formula	symmetry	system	theory	remark	result
Mo2WAl	Fm-3m	cell parameters taken from Ti2WAl	r²SCAN	-	room-temperature resistivity 22.5 uOhm cm
Ca2Cu3Ga	Cm	-	PBEsol	-	calculated band gap 0.00 eV
Au2Ga2Se3S	Cm	-	r²SCAN	-	hole eff. mass (directional harmonic avg.) 0.518 m₀; highest Γ-point phonon frequency of the simulation cell 345.4 cm⁻¹; energy of mixing ΔE_mix (reference states: AuGaSe2 and AuGaS2, both in space group I-42m) 1.940 meV/atom
K3NaTe2	P-4m2	-	MGGAC	-	effective mass of electrons 0.34 m₀
AlGa3Se6	Cm	-	r²SCAN	-	heat of formation -0.77 eV per atom
Ta3Nb3As3Sb2P	C2	-	r²SCAN	-	highest Γ-point phonon frequency of the simulation cell 347.7 cm⁻¹; energy of mixing ΔE_mix (reference states: TaNbAsP and TaNbAsSb, both in space group Imm2) 39.77 meV/atom
SiSbH	P3m1	-	r²SCAN+rVV10	-	calculated band gap 1.61 eV
ZrAu2	I4/mmm	-	r²SCAN	without LO-TO splitting	highest phonon wavenumber at q = 0 (without LO–TO splitting) 185 cm⁻¹
BeCd5Te6	R3	-	PBEsol	without LO-TO splitting	highest phonon wavenumber at q = 0 (without LO–TO splitting) 402 cm⁻¹
Na3SeF	Pm-3m	-	GAM	-	heat of formation -1.56 eV per atom
Ca6ZrSe8	Fm-3m	-1.5% biaxial strain in the (001) plane	DD-r²SCANH	-	calculated minimum vertical band gap 3.086 eV
LiCaScF6	P-6	-	HSE06	doubtful	effective mass of electrons 4.08 m₀